DFT results

| formula | symmetry | theory | result |
|---|---|---|---|
| Bi1 In2 Ni1 S6 | #11 | r²SCAN+rVV10 | field gradient Vzz (Bi) -23.9 ×10²¹ V/m²; field gradient's asymmetry (Bi) 0.55; quadrupole coupling size (Bi) 244 MHz; highest NQR line (Bi) 39.7 MHz; field gradient Vzz (Ni) 8.42 ×10²¹ V/m²; field gradient's asymmetry (Ni) 0.84 |
| Au1 F10 Nb1 | #2 | r²SCAN+rVV10 | field gradient Vzz (Nb) -11.7 ×10²¹ V/m²; field gradient's asymmetry (Nb) 0.64; quadrupole coupling size (Nb) 90.2 MHz; highest NQR line (Nb) 14.5 MHz |
| Ta2Pd9Zn | P4/mmm | r2SCAN meta-GGA | field gradient Vzz (Ta) 0.81 ×10²¹ V/m²; field gradient's asymmetry (Ta) 0.00; quadrupole coupling size (Ta) 61.9 MHz; highest NQR line (Ta) 13.3 MHz; field gradient Vzz (Zn) 0.70 ×10²¹ V/m²; field gradient's asymmetry (Zn) 0.00 |
| Bi2 Hf3 Pt4 Sb2 | #121 | r2SCAN meta-GGA | field gradient Vzz (Bi) 11.2 ×10²¹ V/m²; field gradient's asymmetry (Bi) 0.10; quadrupole coupling size (Bi) 115 MHz; highest NQR line (Bi) 19.1 MHz; field gradient Vzz (Sb) -10.5 ×10²¹ V/m²; field gradient's asymmetry (Sb) 0.05 |
| Ac1 Fr1 Mn1 Se3 | #63 | r²SCAN+rVV10 | field gradient Vzz (Fr) 6.36 ×10²¹ V/m²; field gradient's asymmetry (Fr) 0.78; field gradient Vzz (Mn) -4.22 ×10²¹ V/m²; field gradient's asymmetry (Mn) 0.32; quadrupole coupling size (Mn) 33.7 MHz; highest NQR line (Mn) 9.91 MHz |
| Fe1 Ga1 Nd3 S7 | #173 | r2SCAN meta-GGA | field gradient Vzz (Fe) 15.5 ×10²¹ V/m²; field gradient's asymmetry (Fe) 0.09; field gradient Vzz (Ga) -0.42 ×10²¹ V/m²; field gradient's asymmetry (Ga) 0.34; quadrupole coupling size (Ga) 1.75 MHz; highest NQR line (Ga) 0.894 MHz |
| Br2 In2 O5 Ra3 | #139 | r2SCAN meta-GGA | field gradient Vzz (In) 5.51 ×10²¹ V/m²; field gradient's asymmetry (In) 0.00; quadrupole coupling size (In) 103 MHz; highest NQR line (In) 17.1 MHz; field gradient Vzz (Br) 6.02 ×10²¹ V/m²; field gradient's asymmetry (Br) 0.00 |
| Cr8 Cu3 Ga1 Se16 | #160 | r2SCAN meta-GGA | field gradient Vzz (Ga) 0.08 ×10²¹ V/m²; field gradient's asymmetry (Ga) 0.00; quadrupole coupling size (Ga) 0.317 MHz; highest NQR line (Ga) 0.158 MHz |
| YNiRh2Ga4 | R-3m | r2SCAN meta-GGA | field gradient Vzz (Y) 2.59 ×10²¹ V/m²; field gradient's asymmetry (Y) 0.00 |
| Mg1 Ni2 Sn4 | #166 | r2SCAN meta-GGA | field gradient Vzz (Mg) -1.99 ×10²¹ V/m²; field gradient's asymmetry (Mg) 0.00; quadrupole coupling size (Mg) 9.59 MHz; highest NQR line (Mg) 2.88 MHz; field gradient Vzz (Ni) 0.32 ×10²¹ V/m²; field gradient's asymmetry (Ni) 0.00 |
| Ba1 Pd1 Zn2 | #63 | r2SCAN meta-GGA | field gradient Vzz (Ba) -8.16 ×10²¹ V/m²; field gradient's asymmetry (Ba) 0.77; quadrupole coupling size (Ba) 46.6 MHz; highest NQR line (Ba) 25.5 MHz; field gradient Vzz (Pd) 9.87 ×10²¹ V/m²; field gradient's asymmetry (Pd) 0.53 |
| F11 Li1 O1 V3 | #4 | r²SCAN+U+rVV10 | field gradient Vzz (Li) 0.068 ×10²¹ V/m²; field gradient's asymmetry (Li) 0.29; quadrupole coupling size (Li) 0.066 MHz; highest NQR line (Li) 0.033 MHz; field gradient Vzz (O) 2.88 ×10²¹ V/m²; field gradient's asymmetry (O) 0.59 |
| Al3 Sb3 Y10 | #189 | r2SCAN meta-GGA | field gradient Vzz (Al) 2.08 ×10²¹ V/m²; field gradient's asymmetry (Al) 0.19; quadrupole coupling size (Al) 7.37 MHz; highest NQR line (Al) 2.19 MHz; field gradient Vzz (Sb) 10.1 ×10²¹ V/m²; field gradient's asymmetry (Sb) 0.26 |
| Ba4 H10 Sr1 | #166 | r2SCAN meta-GGA | field gradient Vzz (Sr) -1.31 ×10²¹ V/m²; field gradient's asymmetry (Sr) 0.00; quadrupole coupling size (Sr) 9.65 MHz; highest NQR line (Sr) 1.61 MHz |
| Hg1 O2 | #12 | r²SCAN+rVV10 | field gradient Vzz (O) 26.2 ×10²¹ V/m²; field gradient's asymmetry (O) 0.68; quadrupole coupling size (O) 16.2 MHz; highest NQR line (O) 4.53 MHz |
| F5 Fr2 Mo1 | #123 | r²SCAN+U | field gradient Vzz (Fr) 13.5 ×10²¹ V/m²; field gradient's asymmetry (Fr) 0.12; field gradient Vzz (Mo) 10.0 ×10²¹ V/m²; field gradient's asymmetry (Mo) 0.00; quadrupole coupling size (Mo) 5.34 MHz; highest NQR line (Mo) 1.60 MHz |